Formula, Symmetry, System, Functional, Remark, Formation energy [eV]
SiC, Amm2, "neutral Si-on-C antisite defect (next to 2 C), 48-site supercell, μ_C at the C-rich limit", AM05, doubtful: it includes the strain energy of another functional's geometry, -0.6
AuRh4La2As3, P-4m2, "neutral Rh-site vacancy (site 2 of 3), 30-atom cell, μi = μi(pure element)", PET-MAD-S 1.6 (machine-learned potential), -, 1.2
ZnMgGe3O8, Cm, "neutral H in an interstitial position, 26-atom cell, μi = μi(pure element)", DFT (LDA), doubtful: it includes the strain energy of another functional's geometry, 1.2
BaMgGe, P213, "neutral Mg interstitial, 24-atom cell, from the pure elements", DFT-PBEsol, -, 1.8
TiZr2N2, C2/m, "neutral Zr-site vacancy (4-fold site), 30-atom cell, μi = μi(pure element)", DFT-r2SCAN, -, 3.9
Al6Ni3NbTa2, Cm, "neutral Al-site vacancy (site 4 of 6), 36-atom cell, μi = μi(pure element)", vdW-DF-cx, doubtful: it includes the strain energy of another functional's geometry, 2.7
Ga4In4Mg, I4/mmm, "neutral H in an interstitial position, 27-atom cell, μi = μi(pure element)", DFT-r2SCAN, doubtful, 1.2
Cd5B3O9F, Cm, "neutral B-site vacancy (site 2 of 2), 36-atom cell, μi = μi(pure element)", DFT-HSE06, doubtful: it includes the strain energy of another functional's geometry, 8.5
Pd3Pt3Rh, R-3, "neutral Pd-on-Pt antisite defect, 28-atom cell, μi = μi(pure element)", DFT-r2SCAN, -, 0.1
Ni3YSi2, P6_3/mmc, "neutral Si-site vacancy, 36-atom cell, μi = μi(pure element)", SevenNet-0 (machine-learned potential), -, 2.1
rock-salt CdO, -, "neutral Li in an interstitial position, 32-site supercell, μ_O at the O-rich limit", DFT (LDA), doubtful: it includes the strain energy of another functional's geometry, -0.9
AlCu4Au5, P4/mmm, "neutral Au-on-Cu antisite defect (next to 1 Al, 8 Au and 5 Cu), 40-atom cell, μi = μi(pure element)", DFT-PBEsol, -, 0.2
In5Sc3, Cmmm, "neutral In-site vacancy (site 3 of 3), 32-site supercell, μ_In at the In-rich limit", r2SCAN+SOC, doubtful: it includes the strain energy of another functional's geometry, 1.6
Ga4Ni3CoY2, P-4m2, "neutral Ga-site vacancy (site 1 of 3), 30-atom cell, μi = μi(pure element)", PET-OMat-S (machine-learned potential), -, 1.5
PtRhV2, Cmmm, "neutral vanadium-site vacancy, 32-atom cell, μi = μi(pure element)", DFT-HSE06, doubtful: it includes the strain energy of another functional's geometry, 3.0
Al5RhY, P4/mmm, "neutral Rh-site vacancy, 56-atom cell, μi = μi(pure element)", DFT-r2SCAN, doubtful, 4.2
FeLaSi2, P2_1/m, "neutral B in an interstitial position, 32-atom cell, μi = μi(pure element)", MACE-MPA-0 (machine-learned potential), -, 1.5
Al3MgSr, I-4m2, "neutral Mg-site vacancy, 45-atom cell, μi = μi(pure element)", DFT-HSE06, doubtful: it includes the strain energy of another functional's geometry, 1.1
Au2VTi5, P-4m2, "neutral Au-site vacancy, 32-atom cell, μi = μi(pure element)", vdW-DF-C09, doubtful: it includes the strain energy of another functional's geometry, 4.7
SnAl3V12, Pmmm, "neutral Al-site vacancy (site 1 of 2), 32-atom cell, μi = μi(pure element)", DFT-PBEsol, -, 3.6
GeSb2Se4, R3m, "neutral Se self-interstitial, 28-atom cell, μi = μi(pure element)", r2SCAN+rVV10, doubtful: it includes the strain energy of another functional's geometry, 1.6
Y2Sc2GaN5, R3m, "neutral N interstitial, 30-atom cell, from the pure elements", DFT-PBEsol, -, 2.0
Pt2B, Fddd, "neutral Pt vacancy, 24-atom cell, B-rich", r2SCAN-L, doubtful: it includes the strain energy of another functional's geometry, 0.9
Sn3Pd12Ti, P4/mmm, "neutral Sn-on-Pd antisite defect (site 5 of 5), 32-atom cell, μi = μi(pure element)", SevenNet-0 (machine-learned potential), -, 0.2